Computed values

HSE06 predicts that a substitutional tantalum impurity at the boron site (Ta(B)) in zinc blende BN has an upper limit of the stable charge-state range of 2 e and a lower end of the stable charge-state range of 0.00 e.
DD-RSH-CAM gives interstitial Si in InAl7N8 in Cm (an ordered alloy) (remark: a lower state may be missing; the guest may have taken a host atom's site; this method missed its lab check) an upper limit of the stable charge-state range of 4 e.
HSE06 gives Cd on Zr's site in ZrO2 in Pca21 (remark: a further charge may be stable) an upper limit of the stable charge-state range of 0.00 e and a lower end of the stable charge-state range of -2 e.
HSE06 gives a substitutional antimony impurity at the aluminum site (Sb(Al)) in Al7N8Sc in No. 8 (an ordered alloy, on the 2a site with 4 N neighbours at a mean 1.91 Å) (remark: a further charge may be stable) an upper limit of the stable charge-state range of 2 e and a lower end of the stable charge-state range of -2 e.
HSE06 gives an interstitial hydrogen atom (H(i)) in wurtzite CdS (remark: a charge may not be stable; a further charge may be stable) an upper limit of the stable charge-state range of 1 e and a lower end of the stable charge-state range of -1 e.
HSE06 predicts that Ca on Dy's site in Dy2O3 in Ia-3 (on the 8a site with 6 O neighbours at a mean 2.28 Å) (remark: a charge may not be stable; a lower state may be missing; a further charge may be stable; not checked against measurements) has an upper limit of the stable charge-state range of 2 e.
dielectric-dependent range-separated hybrid r²SCAN predicts that interstitial vanadium inside the layer in free-standing monolayer 2H-MoTe2 has a largest stable q (signed) of 1 e and a lowest accessible stable charge state q of -1 e.
r²SCAN with HSE06 band edges predicts that interstitial Na in α-Ga2O3 in R-3c (remark: a lower state may be missing) has an upper limit of the stable charge-state range of 1 e and a lower end of the stable charge-state range of 0.00 e.